{"compound": "(10-1)-oriented monoclinic Hf2Ti3NbN6 surface", "space_group": "C2/m, no. 12", "method": "r²SCAN", "workfunction [eV]": 2.53}
{"compound": "tetragonal CuB2O4", "space_group": "I-42d, no. 122", "method": "r2SCAN, quasi-harmonic to first order", "direction-averaged linear expansion coefficient αL(300 K) computed with the r2SCAN functional [10⁻⁶/K]": 3.5, "average linear thermal expansion coefficient from 300 to 1000 K calculated with r2SCAN [10⁻⁶/K]": 5.6, "average Grüneisen parameter at room temperature (r2SCAN)": 0.77, "r2SCAN thermal pressure coefficient at room temperature [MPa/K]": 1.90}
{"compound": "GdMgRuB6", "space_group": "Pbam", "system": "temperature: 300", "method": "Boltzmann equation in r2SCAN", "remark": "without scattering by spins", "r2SCAN direction-averaged lattice thermal conductivity κL at room temperature [W/(m K)]": 31.4, "lowest directional κL at room temperature (r2SCAN, phonon BTE) [W/(m K)]": 26.79, "r2SCAN Boltzmann-transport lattice thermal conductivity anisotropy (highest/lowest direction) at room temperature": 1.51}
{"compound": "cubic Mg3PbO", "space_group": "Pm-3m, no. 221", "method": "r2SCAN+rVV10", "formation energy from the elements [eV atom⁻¹]": -1.11}